Computed values

[transition-state theory on rev-vdW-DF2 on r2SCAN+rVV10 geometries] amorphous-phase Al₂SiO₅, one triplet O2 molecule (remark: not checked against measurements; a learned potential made the glass; the search can miss sites where the gas takes an electron or reacts; uncertain by an order of magnitude or more; a real film may be far more permeable): base-10 logarithm of the dilute-gas permeability P in mol/(m s Pa) at 25 °C, median across 5 cells = -57.1, base-10 logarithm of the dilute-gas permeability P in mol/(m s Pa) at 200 °C, median across 5 cells = -41.7, base-10 logarithm of the dilute-gas permeability P in mol/(m s Pa) at 400 °C, median across 5 cells = -33.9, base-10 logarithm of the dilute-gas permeability P in mol/(m s Pa) at 900 °C, median across 5 cells = -25.9
[r²SCAN] a-InGaZnO₄ (low density, 5.53 g/cc), O atom (bonded to 3 In; 3.87 Å from the defect) at an O vacancy (charge 0; the missing O was bonded to 2 Ga and 3 Zn; nearest metals Zn at 1.7 Å, Ga at 1.7 Å, Ga at 2.3 Å, Zn at 2.4 Å and Zn at 2.5 Å) (remark: such values missed their lab check; a learned potential made the glass): ¹⁷O quadrupole coupling C_Q (eQV_zz/h) = 5.11 MHz, EFG asymmetry parameter η = 0.84
[r2SCAN+rVV10] perovskite SrHfO₃ with 1 Hf replaced by Y and 1 O by F in a supercell of 8 formula units, most stable configuration found, fully relaxed cell, P1 symmetry (remark: not checked against measurements): Hf-site ECoN = 6, maximum Hf displacement from the ideal position = 0.12 Å, mean bond distance around Y = 2.194 Å, smallest nearest-neighbor distance around Y = 2.149 Å, Y-site ECoN = 5.9, maximum Y displacement from the ideal position = 0.07 Å
[PBE0-D3(BJ) on r2SCAN+rVV10 geometries] amorphous Si₂₈B₆P₄O₇₅ (BPSG, 3 B : 2 P : 14 Si), reaction P-O + HF → P-F + H-O of one molecule with one P-O bond, bond with min. ETS among those tested (remark: barely checked against measurements; the glass is a bond-switching model; probably about 0.2 eV too low, to judge by coupled cluster on molecules; the molecule may have easier ways to react; a higher saddle may lie on the way; the H passes by way of another atom): activation energy relative to the molecule's lowest-energy state next to the bond = 1.10 eV
[scalar-relativistic r2SCAN] isolated neutral Zn–Ru atom pair, lowest-energy spin-unrestricted solution found: 2M_S at R = 1.3 Å = 0.00, 2M_S at R = 1.4 Å = 0.00, 2M_S at R = 1.5 Å = 2, 2M_S at R = 1.6 Å = 2, 2M_S at R = 1.8 Å = 2, 2M_S at R = 2 Å = 2
[PBEsol ΔSCF on r2SCAN+rVV10 geometries] hydroxylated m-HfO₂(1̄11) with terminal and bridging OH coverages of 2.3 and 2.3 nm⁻², C atom (bonded to 3 F and C) of intact adsorbed CF3COOH, adsorbed at an areal density of 0.76/nm² (remark: not checked against measurements; at best metastable, as a reacted form is lower; a bond of the surface opens): chemical shift ΔEb of the carbon 1s binding energy relative to carbon bonded to 3 fluorine atoms and to carbon in CF₃COOH vapour = -2.26 eV
[rev-vdW-DF2] an adlayer of SiH3 on Ni-terminated δ-Ni2Si(100) (axes b < a < c), 1.05 nm² cell: electron work function at a surface coverage of 3.8 nm⁻² = 4.79 eV, mean net charge per adsorbate from Bader analysis, coverage 3.8 per nm² = 0.13 e, electron work function at a surface coverage of 4.8 nm⁻² = 4.80 eV, mean net charge per adsorbate from Bader analysis, coverage 4.8 per nm² = 0.10 e, electron work function at a surface coverage of 5.7 nm⁻² = 4.71 eV, mean net charge per adsorbate from Bader analysis, coverage 5.7 per nm² = 0.10 e
[PBEsol + harmonic transition-state theory on rescaled r2SCAN geometries and vibrations] AlRh [#221], interstitial B diffusion (remark: not checked against measurements; most of the impurity would be trapped at vacancies, so a measured diffusivity would be lower): log10 of the diffusion coefficient in m²/s at 100 °C = -14.1, log10 of the diffusion coefficient in m²/s at 400 °C = -10.7, log10 of the diffusion coefficient in m²/s at 800 °C = -9.1, activation energy for diffusion from the Arrhenius slope at 400 °C = 0.57 eV, log10 of the diffusion pre-exponential factor D0 (m²/s) at 400 °C = -6.4
[GGA-PBEsol] Al₂O₃ [#167], corundum-type, [101̄1] tensile loading, remaining stresses kept at zero (remark: the same calculation in r2SCAN missed its lab check): ideal tensile strength σ_ideal at the first Cauchy stress maximum = 31.2 GPa
[ωB97M-V//ωB97X-D3(BJ)] gas-phase dissociation TaCl4(OiPr)⁻ → TaCl3(OiPr)⁻ + Cl (remark: not checked against measurements; far from the other functionals; spin-contaminated): ΔE of dissociation at 0 K = 4.49 eV
[ωB97X-D3(BJ)] gaseous TiCl2(NMe2)⁺, singlet, cation of: dichloro(dimethylamido)titanium: Ti Hirshfeld charge = 0.79 e, Hirshfeld charge per Cl atom = -0.03 e, net Hirshfeld charge on the dimethylamide ligand = 0.27 e
[r2SCAN+rVV10] SiO₂(101) surface (α-cristobalite) bearing 4.9 OH/nm² as single silanols, reaction O-AlMe(OiPr)* + H → O-AlMe(OCMe2)* + H2 (hydrogen abstraction by a radical; following O-H* + AlMe2(OiPr) → O-AlMe(OiPr)* + CH4; the grafted Al is bonded to one O and one OH of the surface), slab model with a 1.63 nm² lateral cell: transition-state Bader charge of the reacting C atom = 0.53 e
[scalar-relativistic r2SCAN] an isolated pair of neutral As and Mo atoms, lowest electronic state found: E_HOMO at R = 2.2 Å = -5.28 eV
[optB88-vdW//rev-vdW-DF2] reaction Mo(C6H6)2* → Mo(cyclo[CCHCHCHCHCH])(C6H6)* + H* on Mo(110) precovered with 4.6 H per nm², slab area 1.75 × 10⁻¹⁴ cm² per cell (remark: the same calculation in rev-vdW-DF2 missed its lab check on clean surfaces' barriers): Ea from the adsorbed reactant = 0.84 eV, transition-state destabilization relative to the clean surface, both energies referenced to the gas (positive = less stable) = 0.21 eV
[RPBE//rev-vdW-DF2] reaction Rh(EtCp)(chd)(g) → Rh(s) + 35/4 C(s) + 17/4 CH4(g), chd: 1,3-cyclohexadiene (remark: this method missed its lab check, putting depositions too far uphill): electronic energy of reaction = -4.25 eV, reaction free energy at 200 °C with each gas at 1 bar = -6.39 eV, reaction free energy at 300 °C with each gas at 1 bar = -6.79 eV, reaction free energy at 400 °C with each gas at 1 bar = -7.17 eV
[r2SCAN on r2SCAN+rVV10 geometries] amorphous Si₃₆F₈O₆₈ representing fluorosilicate glass (SiOF) with 7 at.% F, one N2 molecule, most stable site in a single supercell, center 3.11 Å from the nearest unperturbed host atom, shortest guest–host distance d(N–F) = 3.07 Å (remark: not checked against measurements; the glass is a bond-switching model): solution energy (relative to the free gas, negative if bound) = -0.08 eV
[r2SCAN-D4//ωB97X-D3(BJ)] gas-phase negative ion formation via e⁻ + PbH₄ → PbH₃ + H⁻ (remark: not checked against measurements): thermodynamic threshold (T = 0 K) = 2.05 eV
[ωB97M(2)//PBE0-D3(BJ)] gas-phase reaction Ti(NHMe)(NMe2)3 → TiH(NMe2)3 + HN=CH2 (remark: not checked against measurements): reaction enthalpy change, ΔH_rxn (298 K) = 196.5 kJ mol⁻¹
[rev-vdW-DF2] AlMeCl2 adsorbed on bare CoSi2(111), ending in a Si-Co-Si trilayer, coverage 0.91 per nm², intact (remark: at best metastable, as a reacted form is lower in r2SCAN+rVV10): d_min(Al_ads-Co_surf) = 2.42 Å
[DD-RSH-CAM] AlN, Ba incorporated on the Al sublattice: shortest Ba–N bond length, q = +2 = 2.35 Å, off-center displacement of Ba (charge state +2) = 0.14 Å, shortest Ba–N bond length, q = +1 = 2.34 Å, off-center displacement of Ba (charge state +1) = 0.18 Å, shortest Ba–N bond length, q = 0 = 2.35 Å, off-center displacement of Ba (charge state 0) = 0.17 Å
[r²SCAN] Li and Ga co-doped wurtzite ZnO (8.33% and 8.33% of cation sites, respectively), fully relaxed, single Zn₄₀Li₄Ga₄O₄₈ SQS (remark: not checked against measurements): ε⊥^S (static, E ⊥ c) = 8.88, low-frequency dielectric constant for E ∥ c, clamped cell = 9.95
[r2SCAN ΔSCF] bixbyite Sc₂O₃, Al incorporated on the Sc sublattice, charge 0, on the Sc site with 6 O at 2.12 Å, atom: Sc with 6 O at 2.11 to 2.13 Å, 4.9 Å from the defect (remark: such values missed their lab check, which had only other elements): Sc 2p BE shift referenced to the same crystallographic site in the pristine host = 0.03 eV, Sc 2p core-level binding energy shift relative to the average over Sc sites in the perfect crystal = 0.10 eV, Sc 2p initial-state CLS vs. the equivalent site in defect-free bulk = 0.04 eV, core-hole screening component of the scandium 2p XPS chemical shift vs. the same crystallographic site in the defect-free crystal = -0.01 eV
[RPBE on r2SCAN+rVV10 geometries] isolated Pt atom on defective free-standing ML 1T-PtSe₂ (one V_Se, upper Se sublayer) (remark: not checked against measurements): ΔE‡ for downward passage through the sheet, relative to the landing site on the upper face = 2.92 eV, Eb(bottom→top) through the sheet, referenced to the landing site = 1.13 eV
[harmonic transition-state theory on optB88-vdW//rev-vdW-DF2] surface reaction BH_ad → B_ad + H_ad on Rh(111) in the presence of 13.9 preadsorbed F per nm², slab area 1.01 × 10⁻¹⁴ cm² per cell (remark: the same calculation in rev-vdW-DF2 missed its lab check on clean surfaces' barriers; an adsorbed atom has sunk below the surface; only an estimate, as no saddle converged): log₁₀(k_−1/s⁻¹), reverse step, per site with θ = 1 for each reacting adsorbate, T = 300 °C = 8.9
[B2GP-PLYP-D3(BJ)//ωB97X-D3(BJ)] gas-phase dissociative ionization e⁻ + MnMe(CO)3 → MnMe(CO)2⁺ + CO + 2 e⁻ (remark: not checked against measurements; a ground state's spin is unsure): thermodynamic threshold (T = 0 K) = 8.06 eV
[r2SCAN+rVV10//rev-vdW-DF2] CH₃C(CH₂)(CH₃)N(a) → CH₃C(CH₃)N(a) + CH₂(a) at the Si-terminated Mo₃Si(110) surface (remark: not checked against measurements): energy of reaction with all species adsorbed separately = 0.58 eV
[harmonic transition-state theory on rev-vdW-DF2] the reaction Co(CO)3(NO)* → Co(CO)3* + NO* on Co(0001) (remark: this method missed its lab check on barriers; it probably has a faster way to split): log10 of the probability of reaction per surface impingement from the gas at 300 °C = 0.0
[r²SCAN] rutile GeO₂, Mn in an interstitial position, at the global minimum of its migration energy profile (remark: the supercell may bias an open shell's anisotropy; not checked against measurements): P_min (q = +3, EF at VBM), lowest principal value of the elastic dipole tensor Pij (P > 0 for expansion) = 14.4 eV, P2 (principal elastic dipole components ordered P1 ≤ P2 ≤ P3, positive = expansive), q = +3, EF = E_VBM = 27.6 eV, P1 in the +3 charge state for EF = Ev (elastic dipole principal values ordered P1 ≥ P2 ≥ P3, positive for dilatation of the crystal) = 37.7 eV
[RPBE//rev-vdW-DF2] CH₃I adsorbed on the Al/Ni termination of NiAl(110) (remark: the same calculation in rev-vdW-DF2 missed its lab check): E_ads (negative if bound) = 0.10 eV, formation energy taking CH₄(g), HI(g) and H₂(g) as reference states = 0.83 eV
[LAK on r2SCAN geometries] heavily cerium-doped β-Ga₂O₃ (C2/m) with dopants occupying 4.17% of the gallium sites (1.6×10²¹ atoms/cm³), neutral dopants periodically arranged on Cs sites with 6-fold oxygen coordination, undoped lattice constants from r2SCAN, SOC omitted (remark: not checked against measurements; dopant states pin the Fermi level, so the carrier count is an estimate): proportion of the CBM wavefunction residing on Ce = 1.2 %, spin splitting at the bottom of the conduction band (E_minority − E_majority) = 0.007 eV
[dielectric-dependent range-separated hybrid r2SCAN] Al adatom defect on a suspended 1T-ZrSe₂ monolayer (remark: such values missed their lab check): (+/2+) defect level above the top of the valence band = 0.72 eV, (+/2+) defect level below the bottom of the conduction band = 1.10 eV, (+2/+1) charge transition level relative to the vacuum level = -5.77 eV
[r2SCAN+rVV10] germanium (111), monolayer hydrogen-terminated (one H per top Ge atom), after 2.4 H per nm² are replaced by iodine, periodic surface cell, 1.25 nm² in area (remark: from a provisional projection): initial-state average ICOHP of the back bonds to Ge left unbroken, for surface Ge that gains 1 added I neighbours = -5.29 eV, mean ICOHP of the intact Ge–Ge back bonds after modification, for surface Ge bonded to 1 added I = -5.25 eV